Simulation summary

A surface Zn atom (bonded to 3 O, and to F of the adsorbate; 1.6 Å below the adsorbate-free surface's top heavy atom) beside intact adsorbed WF6 on clean amorphous InGaZnO$_{4}$ (surface coverage 0.86 nm⁻²) was studied in r2SCAN on r2SCAN+rVV10 geometries (remark: one small patch, and a learned potential made the glass; partly dissociated, with a bond stretched by over 18%; a bond of the surface opens), where its Q$_{Bader}$ of Zn (ground state) equals 1.38 e and its q$_{Bader}$(Zn) with the core hole (hole charge included) equals 1.98 e.
Within r2SCAN+rVV10 on rescaled r2SCAN geometries, H trapped at a vacancy of Ni in Ni3Al [Pm-3m] (remark: not checked against measurements; run without spin, though r2SCAN would give the crystal moments) is found to have a base-10 logarithm of the number of vacancies per host atom needed to bind half of the hydrogen atoms at 100 °C of -4.8, a base-10 logarithm of the number of vacancies per host atom needed to bind half of the hydrogen atoms at 400 °C of -3.1 and a base-10 logarithm of the number of vacancies per host atom needed to bind half of the hydrogen atoms at 800 °C of -2.3.
Within r2SCAN+rVV10, F/RuAl(110) with 12.0 F atoms nm⁻² adsorbed on the originally clean surface (cell area 1.00 nm²) (remark: a rebuilt layer, which a real surface needn't reach; r2SCAN+rVV10's magnetism here may be an artefact) is found to have a mean Bader charge before modification of surface Ru bonded to 1 F of the added atoms of -1.83 e, a mean net atomic charge (Bader) after modification, surface Ru with 1 added F neighbors of 0.15 e, an initial mean bond distance to back-bonded Al neighbors, intact bonds, for surface Ru that takes up 1 added F of 2.577 Å and a ⟨d(Ru–Al)⟩ of the intact back bonds after modification for surface Ru bonded to 1 of the added F atoms of 2.895 Å.
the aqueous cleavage of the Ge-Si bond of Ge(SiH3)(OH)2-SiH3 (a cluster model of SiGe) by HF with HCl (3 further explicit waters, etchant at 1 mol/L, its parts already together, associative path) was studied in r2SCAN-D4/SMD//B3LYP-D4 (remark: this method missed its lab check), where its ΔG(separated reactants → reactant complex) at 25 °C equals 3.7 kJ mol⁻¹, its ΔG$_{TS1}$ referenced to the separate reactants (Ge–F bond making and H transfer, T = 25 °C) equals 27.4 kJ mol⁻¹, its G$_{rel}$ of the intermediate (adduct, 25 °C, separated reactants as reference) equals 2.0 kJ mol⁻¹, its relative Gibbs energy of TS2 (Ge-Si cleavage and H transfer, 25 °C, separated reactants = 0) equals 135.2 kJ mol⁻¹ and its Gibbs free energy of the product complex relative to the separated reactants at 25 °C equals -21.5 kJ mol⁻¹.
Within HSE06-D3(BJ)//r2SCAN+rVV10, the ligand transfer F* + AlCl(CH3)2 → CH3* + AlFCl(CH3), which hands CH3 to a top Zr atom (originally bonded to 6 F; already with 2 CH3 in place of as many F) on β-ZrF4(100) (1.54 nm² cell) (remark: not checked against measurements) is found to have a pre-reaction adsorption energy, negative for a bound state of -1.48 eV, a reaction energy to the adsorbed products, referenced to the separated reactants, excluding desorption of 0.58 eV and an E$_{rxn}$ for the most stable form of the surface found, isolated reactants to isolated products of 1.09 eV.
Within LAK on r2SCAN geometries, β-Ga$_{2}$O$_{3}$ (C2/m) with 5.56% Br occupancy of the O sublattice (N_Br = 3.2×10²¹ cm⁻³) (periodic array of neutral dopants, site beside 3 Ga (1 of them tetrahedral), at the undoped r2SCAN lattice, no spin-orbit coupling) (remark: the same calculation in HSE06 missed its lab check; forms that distort the whole host were lower) is found to have an absorption-edge blueshift of the pristine host in the rigid-band approximation (RBA) at equivalent electron doping of 1.893 eV, a rigid-band conductivity effective mass of the pure host at the same free-electron density of 0.587 m0 and an unscreened free-carrier plasma energy from rigid filling of the undoped host's conduction bands to the same electron concentration of 2.73 eV.
The reaction O-H* + Ru(dmbd)(CO)3 → O-Ru(CO)3(dmbd·H)* (Ru(dmbd)(CO)3 = tricarbonyl(2,3-dimethylbutadiene)ruthenium) on β-Si3N4(0001) with 6.0 OH and 6.0 NH per nm² (1.50 nm² cell) was studied in HSE06-D3(BJ)//r2SCAN+rVV10 (remark: not checked against measurements; the slab has a lower form), where its adsorbed-product state energy with respect to the isolated reactants equals -0.39 eV.
the gas-phase reaction [CdMe2]2 → 2 CdMe2 was studied in ωB97M-V//PBE0-D3(BJ) (remark: not checked against measurements; the dimer is a loose pair), where its dissociation enthalpy ΔH at 298 K equals 8.8 kJ mol⁻¹, its reaction Gibbs energy, Δ$_{r}$G, at T = 298 K and p = 1 bar equals -21 kJ mol⁻¹, its reaction Gibbs energy, Δ$_{r}$G, at T = 500 K and p = 1 bar equals -47 kJ mol⁻¹ and its reaction Gibbs energy, Δ$_{r}$G, at T = 700 K and p = 1 bar equals -73 kJ mol⁻¹.
Within r2SCAN, an ordered alloy with In on 1 of 16 Si sites in Si [Fd$\bar{3}$m, No. 227] (charge-neutral Si$_{15}$In cell with F$\bar{4}$3m symmetry, sheared on the (111) plane in the [11$\bar{2}$] direction, remaining stresses relaxed to zero) is found to have a true shear stress τ at γ = 42% of 7.15 GPa.
AlMe2Cl adsorbed on hydroxylated monoclinic ZrO2(-111), with 2.3 terminal OH, 2.3 bridging OH and 2.3 H2O per nm² (coverage 0.75 per nm², intact) was studied in HSE06-D3//r2SCAN+rVV10 (remark: not checked against measurements; counts from the monomer, though the vapour can be largely dimers; a bond of the surface opens), where its adsorption energy E$_{ads}$ (negative = exothermic) equals -2.36 eV.
Within PBEsol, charge-compensated Gd/Ti co-doped polar orthorhombic ZrO$_{2}$ (Pca2_1) with Gd on 12.5% and Ti on 6.25% of cation sites and vacancies on 3.12% of O sites (stress-free, single Zr$_{26}$Gd$_{4}$Ti$_{2}$O$_{62}$ special quasirandom structure, lowest-barrier path found without constraints for polarization reversal in 32 formula units) (remark: not checked against measurements; the polar phase is strongly distorted) is found to have a ferroelectric switching barrier of 67.6 meV per formula unit.
The reaction MoO2Cl2 → MoO2Cl* + Cl* at a full inhibitor layer of diethyl sulfide (bound by Et2S → C2H5S* + C2H5*; 2.6 per nm²), less one molecule per cell, on bare molybdenum(110) (1.54 nm² slab cell, gas phase at 10 Pa) was studied in transition-state theory on rev-vdW-DF2//r2SCAN+rVV10 (remark: not checked against measurements; an upper limit; the reference layer relaxed to a lower form; with estimated vibrations), where its log10 of the net turnover frequency in s⁻¹ at 250 °C, neglecting competing reactions equals 4.2, its log10 of the net turnover frequency in s⁻¹ at 400 °C, neglecting competing reactions equals 4.2 and its log10 of the net turnover frequency in s⁻¹ at 550 °C, neglecting competing reactions equals 4.1.
Within r2SCAN+rVV10, H on Sb's site in zinc-blende GaSb [F-43m] is found to have a shortest H–Ga separation, defect charge +2 of 1.56 Å, a H dopant offset from the lattice site at q = +2 of 0.96 Å, a shortest H–Ga separation, defect charge 0 of 1.65 Å, a H dopant offset from the lattice site at q = 0 of 0.97 Å, a shortest H–Ga separation, defect charge -2 of 1.66 Å and a H dopant offset from the lattice site at q = -2 of 1.18 Å.
Within transition-state theory on HSE06-D3(BJ)//r2SCAN+rVV10, dimethylbis(methylcyclopentadienyl)hafnium adsorbed on a full inhibitor layer of acetic acid (bound by AcOH + OH* → C2H3O2* + H2O; 6.7 per nm²) on a-HfO$_{2}$ (6.7 OH/nm²) (supercell area of 1.19 nm²) (remark: not checked against measurements; one patch of a glass that a learned potential made; with estimated vibrations) is found to have an Arrhenius activation energy E$_{a}$,des for desorption of the intact molecule, T = 250 °C of 0.75 eV, a base-10 logarithm of the rate constant for desorption of the intact molecule in s⁻¹ at 150 °C of 9.4, a base-10 logarithm of the rate constant for desorption of the intact molecule in s⁻¹ at 250 °C of 11.1 and a base-10 logarithm of the rate constant for desorption of the intact molecule in s⁻¹ at 350 °C of 12.3.
Within B2GP-PLYP-D3(BJ)//ωB97X-D3(BJ), the gas-phase dissociative ionization e⁻ + HfCp(OMe) → HfCp + OCH3⁺ (rearranged) + 2 e⁻ (remark: not checked against measurements; spin-contaminated) is found to have a thermochemical threshold at 0 K of 12.56 eV.
Within r2SCAN + Landauer transport, the bcc W(110) / C54 TiSi2(001) junction (bottom layer first, surface-cell ratio 11:4, at most 1.7% strain, each crystal's close-packed direction rotated by 12° relative to that of the one below, lattice parameters ordered a < b < c) (remark: this method missed its lab check on sharp joins of pure metals; an idealized interface) is found to have a RA product of 2.01 fΩ m², an average electron reflection coefficient, incident from the bottom W of 65.2 %, a mean reflection probability, electrons incident from upper TiSi$_{2}$ of 47.1 % and a Landauer conductance per unit area of 0.2800 ×10¹⁵ S/m².
Co$_{2}$YB$_{2}$ [I4/mmm, No. 139] (Fuchs–Sondheimer p = 0, no grain-boundary scattering, averaged over orientations) was studied in PBEsol + a Boltzmann size-effect model (remark: not checked against measurements; its bulk resistivity comes from a calculation that missed its lab check), where its resistivity of a 5 nm wide square wire at 295 K equals 43.2 uOhm cm, its resistivity of a 10 nm wide square wire at 295 K equals 27.3 uOhm cm, its resistivity of a 20 nm wide square wire at 295 K equals 19.3 uOhm cm and its resistivity of a 50 nm wide square wire at 295 K equals 14.7 uOhm cm.
Within r2SCAN, a Zn atom (bonded to 3 O; 3.81 Å from the defect) at an O vacancy (charge 0; the missing O was bonded to 3 In and 1 Zn; nearest metals Zn at 1.7 Å, In at 1.8 Å, In at 2.2 Å, In at 2.6 Å and Zn at 3.5 Å) in amorphous oxide with a metal composition of In:Ga:Zn = 2:1:1 (remark: not checked against measurements; a learned potential made the glass; with the core hole its sign may differ) is found to have a Zn 1s binding energy shift without final-state effects, relative to the Zn average in the defect-free film of 0.48 eV and an initial-state zinc 1s core-electron binding energy minus that of the same atom without the defect of 0.06 eV.
The etch step (*O)SiF3 + CHF3(g) → *OCHF2 + SiF4(g) (CHF3 breaking the last Si-O back bond; once the site has reacted with 2 HF) on (101)-oriented SiO$_{2}$ in the alpha-cristobalite phase with 4.9 surface F atoms per nm² (in-plane cell area of 1.63 nm²) was studied in HSE06-D3(BJ)//r2SCAN+rVV10, where its calculated E$_{gap}$ (thin slab, incl. surface states, before reaction) equals 8.10 eV, its vacuum-referenced highest occupied eigenvalue of the slab prior to the step equals -10.12 eV, its position of the slab's lowest empty level prior to reaction, with the vacuum level set to zero equals -2.02 eV, its calculated gap between the highest occupied and lowest unoccupied levels of the thin slab at the TS, including surface states equals 4.23 eV, its calculated E$_{g}$ (thin slab with surface states, after the step, any gaseous product desorbed) equals 8.13 eV and its E$_{HOMO}$ − E$_{vac}$ of the slab (after the step, any gaseous product desorbed) equals -9.92 eV.
Within RPBE//rev-vdW-DF2, PF$_{3}$/NiSi(111), Ni/Si-terminated surface (A = 1.16 nm²) (remark: not checked against measurements; the surface itself rearranges; at best metastable in rev-vdW-DF2; a forced packing, past saturation) is found to have a mean adsorption energy per adsorbate at 6.0 per nm² (negative values mean binding) of 0.57 eV.
MeOH adsorbed on hydroxylated wurtzite ZnO(0001), with 5.6 bridging OH per nm² (coverage 0.92 per nm², intact) was studied in r2SCAN+rVV10 (remark: the slab has an unscreened polarization field; a bond of the surface opens), where its shortest bond from adsorbate O to surface Zn equals 2.04 Å, its shortest H-bond length, O-H···O, measured from the adsorbate's H to the acceptor O equals 1.42 Å, its largest change in oxygen-hydrogen bond length on adsorption equals 0.105 Å, its largest change in carbon-hydrogen bond length on adsorption equals 0.006 Å and its largest change in carbon-oxygen bond length on adsorption equals 0.000 Å.
a neutral Kr atom interacting with a neutral Sb atom in vacuum (lowest state found, E(AB) − E(A) − E(B)) was studied in scalar-relativistic LDA (remark: not checked against measurements), where its interatomic potential at 1.3 Å equals 70.09 eV, its interatomic potential at 1.4 Å equals 48.45 eV, its interatomic potential at 1.5 Å equals 33.45 eV, its interatomic potential at 1.6 Å equals 23.05 eV, its interatomic potential at 1.8 Å equals 10.93 eV and its interatomic potential at 2 Å equals 5.221 eV.
V_O defect in amorphous Ga-Zn oxide, Ga/Zn = 1/5 (mean over samples, Fermi level at the conduction band minimum, against ½O$_{2}$) was studied in DD-PBE0 (remark: a learned potential made the glass; not checked against measurements), where its minimum formation energy among the sites for charge +2 equals 3.79 eV and its minimum formation energy among the sites for charge 0 equals 2.78 eV.
SiH$_{4}$ on pristine WC(0001) with an outermost W layer (coverage 1.14 per nm², reacted: split into SiH3 (on W) and H (on W), 1 Si-H bond opened) was studied in RPBE (remark: the same calculation in r2SCAN+rVV10 missed its lab check; other products may be lower), where its energy of reactive adsorption from the gas phase, negative for exothermic adsorption equals -2.70 eV.
Within optB88-vdW//rev-vdW-DF2, Ti(CH3)Cl2 adsorbed on Si/Ti-terminated C54-TiSi2(131) (axes a < b < c) (remark: the same calculation in rev-vdW-DF2 missed its lab check) is found to have a formation energy taking Ti(s), CH$_{4}$(g), HCl(g) and H$_{2}$(g) as the reference states of -5.15 eV.
Within TASK, a Ga vacancy near the interface of Al2O3 on GaN(0001) (interface 2: N-polar GaN(000$\bar{1}$) against Al$_{2}$O$_{3}$, site 4.2 Å into GaN with 4 N neighbours) (remark: one site in one model; the defect moves or rebonds away from this site; includes a wider rearrangement of the stack; not converged with the cell's size; a broken-symmetry spin state; the same calculation in HSE06 missed its lab check) is found to have a disproportionation energy U_eff for 2 D^q → D^(q+1) + D^(q−1), q = +2 of -0.48 eV and a disproportionation energy U_eff for 2 D^q → D^(q+1) + D^(q−1), q = +1 of -0.18 eV.
Within CCSD(T)//ωB97X-D3(BJ), the reaction CH$_{3}$CHF(g) + e⁻ → CH$_{3}$CF(g) + H⁻(g) (parent molecule: 1-fluoroethyl radical) (remark: not checked against measurements) is found to have a thermochemical threshold at 0 K of 2.99 eV.
The etch reaction NiCl2(s) + N2H4(g) → NiCl2(N2H4)(g) of bulk NiCl2 [R-3m] was studied in RPBE//r2SCAN+rVV10 (remark: only r2SCAN+rVV10 has a lab check's verdict), where its overall ΔE per removed atom equals 0.01 eV.
The reaction Si-CH3 + HF → Si-F + CH4 of one molecule with one Si-CH3 bond in amorphous carbon-doped silicon oxide (SiCOH) with a methyl/Si molar ratio of unity (represented by Si$_{22}$C$_{22}$O$_{33}$H$_{66}$) (molecule in place ahead of cleavage of one typical 1.84 Å bond, between the attacked Si center with 3 O and 1 C ligands and a leaving C connected to 3 H and 1 Si at 110, 111 and 113 degrees to that bond) was studied in r2SCAN+rVV10 (remark: the glass is a bond-switching model), where its interatomic distance from the attacked Si center to the leaving-group C equals 1.84 Å, its distance of the molecule's fluorine atom from the attacked silicon atom equals 3.53 Å, its F(molecule)–H(transferred) distance equals 0.96 Å and its distance between the leaving C and the transferred H equals 2.92 Å.
Within r2SCAN, an added Ta atom in a-TaB$_{2}$ (seeded in the largest open-volume sites and relaxed, site-averaged) (remark: a learned potential made the glass) is found to have a net Bader charge on Ta at the saddle point of the lowest-barrier jump of 1.14 e, a Bader volume of Ta at the transition state of the easiest hop of 13.3 Å³, a local magnetic moment of Ta at the transition state of the lowest-barrier jump of 0.0 Bohr magnetons and a d$_{min}$(Ta–X), X = any atom, at the lowest-energy-barrier saddle point of 2.17 Å.
Within transition-state theory on optB88-vdW//r2SCAN+rVV10, MoO2Cl2 adsorbed on a full inhibitor layer of acetic acid (bound by AcOH → C2H3O2* + ½ H2; 6.7 per nm²), less one molecule per cell, on bare copper(111) (supercell area of 1.48 nm²) (remark: not checked against measurements; it binds more strongly between the inhibitors; rates may be too high at low temperature; with estimated vibrations) is found to have an Arrhenius activation energy E$_{a}$,des for desorption of the intact molecule, T = 400 °C of 0.55 eV, a base-10 logarithm of the rate constant for desorption of the intact molecule in s⁻¹ at 250 °C of 11.1, a base-10 logarithm of the rate constant for desorption of the intact molecule in s⁻¹ at 400 °C of 12.3 and a base-10 logarithm of the rate constant for desorption of the intact molecule in s⁻¹ at 550 °C of 13.0.
the gas-phase ion-pair formation e⁻ + VO(OH) → VO⁺ + OH⁻ + e⁻ was studied in B2GP-PLYP-D3(BJ)//ωB97X-D3(BJ) (remark: not checked against measurements), where its thermochemical threshold at 0 K equals 9.95 eV.